Calculated properties

Sb₂S₃ [R3̄m], 2D slab, 2 layers
functional: PBE+D3(BJ)
electron effective mass: 0.15 electron masses